{"compound": "ScPdZn", "space_group": "Cmcm", "system": "(010) surface, ending in half a plane of Zn over Pd", "method": "r2SCAN", "E_vac − E_F [eV]": 4.15}
{"compound": "YNiSn", "space_group": "P-62m", "system": "(10-10) surface, ending in Sn over Ni", "method": "r2SCAN", "E_vac − E_F [eV]": 4.56}
{"compound": "Ba1 Ge1 P1 Rh2 (001)", "space_group": "I4mm", "system": "top layer a half-occupied layer of Ba, then Ge", "method": "r2SCAN", "E_vac − E_F [eV]": 1.51}
{"compound": "Br3 C6 Ce5 (31-4)", "space_group": "C2/m", "system": "top layer 2 Ce, then CeC6Br3", "method": "r2SCAN", "E_vac − E_F [eV]": 2.68}
{"compound": "Cu2 O3 Sn1 (100)", "space_group": "Imm2", "system": "top layer Cu2 O3 Sn1, then Cu2 O3 Sn1", "method": "r2SCAN", "E_vac − E_F [eV]": 4.94}
{"compound": "BaPtGa3", "space_group": "I4mm", "system": "(001) surface, ending in half a plane of Ba over Pt", "method": "r2SCAN", "E_vac − E_F [eV]": 1.91}
{"compound": "SrCa3Al8", "space_group": "R3m", "system": "(01-12) surface, ending in half a plane of Al over 2 Ca", "method": "r2SCAN", "E_vac − E_F [eV]": 2.75}
{"compound": "Ca2Pd3GaSi4", "space_group": "P-4m2", "system": "(001) surface, ending in half a plane of Ca over Pd", "method": "r2SCAN", "E_vac − E_F [eV]": 2.49}
{"compound": "Au1 Bi1 Pd2 (111)", "space_group": "Fm-3m", "system": "top layer Bi, then Pd", "method": "r2SCAN", "E_vac − E_F [eV]": 4.11}
{"compound": "Au2 Ga1 In1 (10-1)", "space_group": "P21/m", "system": "top layer Au, then 2 Ga", "method": "r2SCAN", "E_vac − E_F [eV]": 4.34}
{"compound": "Cd1 K2 Pb1 (001)", "space_group": "Cmcm", "system": "top layer a half-occupied layer of Cd, then K2Pb", "method": "r2SCAN", "E_vac − E_F [eV]": 3.03}
{"compound": "Cu1 Ge6 Ho2 (001)", "space_group": "Amm2", "system": "top layer 2 Ge, then Ho", "method": "r2SCAN", "E_vac − E_F [eV]": 5.17}
{"compound": "Ir1 Rh3 Sr2 (01-12)", "space_group": "R-3m", "system": "top layer a half-occupied layer of RhIr, then Sr", "method": "r2SCAN", "E_vac − E_F [eV]": 3.28}
{"compound": "Al1 Hf1 Pt1 (11-22)", "space_group": "P-62c", "system": "top layer PtAl, then Hf", "method": "r2SCAN", "E_vac − E_F [eV]": 4.49}
{"compound": "Ga3 Y5 (010)", "space_group": "C2/m", "system": "top layer 2 Y, then Y", "method": "r2SCAN", "E_vac − E_F [eV]": 3.06}
{"compound": "V5Mo2", "space_group": "C2/m", "system": "(100) surface, ending in half a plane of V over Mo, V and V", "method": "r2SCAN", "E_vac − E_F [eV]": 4.04}